DFT (PBEsol) gives Fe10Ga5Si in Immm, #71 a D(E) averaged from about 0.4 eV below to about 0.4 eV above E_F of 0.957 states/eV per atom, a spin polarization near the Fermi level of -43.92 % and a largest atomic spin magnetic moment of 2.455 μB.
DFT (PBEsol) predicts that BaFeP2Pt in F222, #22 has a D(E) averaged from about 0.4 eV below to about 0.4 eV above E_F of 0.657 states/eV per atom and a largest atomic spin magnetic moment of 1.497 μB.